Crystal & Space group & Case & Method & Remark & Surface energy per unit area [J m⁻²] \\
\hline
Y2Co15Ga2 & R-3m, No. 166 & (01-11)-oriented surface & DFT (r2SCAN) & - & 2.03 \\
Nb5Si2As & I4/mcm, No. 140 & (001)-oriented surface & DFT (r2SCAN) & - & 2.13 \\
LaPt2B & P6222, No. 180 & (11-20)-oriented surface & DFT (r2SCAN) & - & 1.28 \\
Lu(SeO3)F & P21/m, No. 11 & (100)-oriented surface & DFT (r2SCAN) & - & 0.54 \\
chalcopyrite MgSnAs2 & I-42d, No. 122 & (100)-oriented surface & r2SCAN+rVV10 & - & 0.84 \\
InSbSe & P-3m1, No. 164 & (10-13)-oriented surface & r2SCAN+rVV10 & perhaps lowered by a distortion & 0.53 \\
Mg2IrAl & F-43m, No. 216 & (210)-oriented surface & DFT (r2SCAN) & perhaps lowered by a distortion & 1.09 \\
TlNbO4 & P2/c, No. 13 & (010)-oriented surface & DFT (r2SCAN) & - & 0.61 \\
CdSbP & C2, No. 5 & (11-2)-oriented surface & r2SCAN+rVV10 & - & 0.59 \\
Gd8InAl7O24 & P-1 & (201) surface & DFT (r2SCAN) & - & 1.49 \\
Zn2AlO2N & Imm2, No. 44 & (013)-oriented surface & DFT (r2SCAN) & may be polar & 1.68 \\
Lu3Rh2Cd & P4/mmm, No. 123 & (001)-oriented surface & r2SCAN+rVV10 & - & 1.34 \\